First-principles data

BAs [F-43m] (at the lattice parameters of BP) was studied in TASK, where its hole conductivity effective mass (directional harmonic mean) equals 0.191 m_e.
Al3B5As8 [Pmm2] was studied in LDA, where its hole conductivity effective mass (directional harmonic mean) equals 0.419 m_e.
A sheet of HfSe2 was studied in PBE+D3(BJ), where its hole conductivity effective mass (directional harmonic mean) equals 0.175 m_e.
Within r2SCAN, WMo3S8 [P-6m2] is found to have a hole conductivity effective mass (directional harmonic mean) of 0.690 m_e.
α-cristobalite-like CO<sub>2</sub> [P4<sub>1</sub>2<sub>1</sub>2] (-1.2% isotropic strain within the (001) plane) was studied in r2SCAN, where its hole conductivity effective mass (directional harmonic mean) equals 1.399 m_e, its total energy per atom referenced to zero strain equals 3.070 meV/atom and its mean biaxial stress (tension positive) equals -4.460 GPa.
Within r2SCAN, Zn<sub>2</sub>MgO<sub>3</sub> [P6<sub>3</sub>mc] (under 12 GPa) is found to have a hole conductivity effective mass (directional harmonic mean) of 1.089 m_e.
Sc4InAl2N7 [R3m] was studied in PBE, where its hole conductivity effective mass (directional harmonic mean) equals 0.630 m_e.
Within SCAN, PbCdS2 [R3m] (at 6 GPa) is found to have a hole conductivity effective mass (directional harmonic mean) of 0.689 m_e.
Within PBEsol, Ba3ZrSn2O9 [P-3m1] is found to have a hole conductivity effective mass (directional harmonic mean) of 1.090 m_e.
Within LDA, SnF<sub>4</sub> [I4/mmm] (+1.6% (001) biaxial strain, out-of-plane dimension fixed) is found to have a hole conductivity effective mass (directional harmonic mean) of 2.967 m_e, a total energy per atom referenced to zero strain of 5.322 meV/atom and a mean biaxial stress (tension positive) of 4.806 GPa.
Within PBEsol, Sr2HfTiO6 [I4/m] (+3.6% biaxial strain in the (001) plane) (remark: doubtful) is found to have a hole conductivity effective mass (directional harmonic mean) of 1.636 m_e and a total energy per atom referenced to zero strain of 29.65 meV/atom.
Within PBE, Ta<sub>2</sub>O<sub>5</sub> [Pmmn] (uniaxial strain ∥ [010]: -2.25%) is found to have a hole conductivity effective mass (directional harmonic mean) of 2.388 m_e, a total energy per atom referenced to zero strain of 5.272 meV/atom and a uniaxial stress σ (positive in tension) of -5.284 GPa.
MgGe3O7 [C2] was studied in r2SCAN, where its hole conductivity effective mass (directional harmonic mean) equals 3.944 m_e.
Within PBEsol, InSc<sub>6</sub>AlN<sub>8</sub> [C2/m] is found to have a hole conductivity effective mass (directional harmonic mean) of 0.350 m_e.
Within GFN1-xTB (tight binding), Ge<sub>2</sub>Si<sub>3</sub> [C2/m] (+2% isotropic strain within the (001) plane) (remark: doubtful: the gap is so narrow that the bands may be inverted) is found to have a hole conductivity effective mass (directional harmonic mean) of 0.223 m_e.
AlLuLa<sub>2</sub>O<sub>6</sub> [C2/m] (uniaxial strain ∥ [001]: +0.8%) was studied in LDA, where its hole conductivity effective mass (directional harmonic mean) equals 1.311 m_e, its total energy per atom referenced to zero strain equals 0.616 meV/atom and its uniaxial stress σ (positive in tension) equals 2.175 GPa.